DFT results

Crystal  Space group  System  Method  Remark  Result
CoPd7  Fm-3m  -  r2SCAN  -  permittivity at 633 nm (ε1) -15; permittivity at 633 nm (ε2) 20
CrMnFeGe  I-4m2  -  r2SCAN  -  net magnetic moment 0.7 μB per atom
Hf4AuAlC2  P-6m2  -  r2SCAN  -  field gradient Vzz (Au) -41.2 ×10²¹ V/m²; field gradient's asymmetry (Au) 0.00; quadrupole coupling size (Au) 545 MHz; highest NQR line (Au) 273 MHz
Zn0.3125Cd0.6875S0.625Te0.375/GaSb heterostructure on GaSb(110)  -  -  HSE06 + SOC  the hole barrier from the first layer into the second missed its lab check  hole barrier from the first layer into the second -1.183 eV; theoretical first layer's gap 1.320 eV
ZnCrSnSe4  Imma  -  r2SCAN + SOC  -  orbital moments (spins along c, Cr) -0.006 μB; orbital moments (spins along a, Cr) -0.003 μB
Ti5Co4Ir  P4/mmm  193Ir Mössbauer parameters  r2SCAN  -  quadrupole splitting (Ir) -1.81 mm/s; field gradient Vzz (Ir) -11.7 ×10²¹ V/m²; field gradient's asymmetry (Ir) 0.00
cubic CuBr(110)/tetragonal CuInS2(110)  -  -  r2SCAN+rVV10  -  interface dipole -0.49 eV
tetradymite-type Bi2TeSe2  -  -  r2SCAN + SOC  The undoped crystal's own electrons and holes change the coefficient by 10 μV/K or more up to 10¹⁹ per cm³ at 300 K, up to 10²⁰ at 600 K and up to 10²⁰ at 900 K, and the second set's often at heavier doping and lower temperature too. Those values, of which some even have their sign reversed, hang on the gap, and on giving electrons and holes the same relaxation time. r2SCAN usually makes a gap too narrow. HSE06 gives these bands a gap of 0.19 eV  undoped Seebeck coefficient (900 K) -20 μV/K
film of a-Si0.7B0.3O1.85 on single-layer WSe2  -  -  r2SCAN with hybrid band edges  a learned potential made the glass; this method failed its lab check  electron barrier 2.665 eV
YFe2AsN  Cmcm  -  r2SCAN + SOC  -  orbital moments (spins along b, Fe) 0.060 μB; orbital moments (spins along a, Fe) 0.057 μB
MgNi3B2  P6422  electrons  r2SCAN + SOC  The undoped crystal's own electrons and holes change the coefficient by 10 μV/K or more up to 10²¹ per cm³ at 300 K, up to 10²¹ at 600 K and up to 10²¹ at 900 K, and the second set's often at heavier doping and lower temperature too. Those values, of which some even have their sign reversed, hang on the overlap, and on giving electrons and holes the same relaxation time. r2SCAN can close a real gap  Seebeck coefficient at 600 K (doping 1e+21 per cm³) 8 μV/K
Nb4AuC2  Cmcm  -  r2SCAN  -  field gradient Vzz (Au) 14.8 ×10²¹ V/m²; field gradient's asymmetry (Au) 0.33; quadrupole coupling size (Au) 196 MHz; highest NQR line (Au) 99.7 MHz; field gradient Vzz (C) -0.16 ×10²¹ V/m²; field gradient's asymmetry (C) 0.97